DFT results

| Formula | Space group | Theory | Relative total energy (Pna21 phase taken as zero) [meV per atom] |
|---|---|---|---|
| MgZnO2 | Pm | DFT-PBEsol | 1.09 |
| orthorhombic CdTiO3 | Pnma | DFT-PBEsol | 0.67 |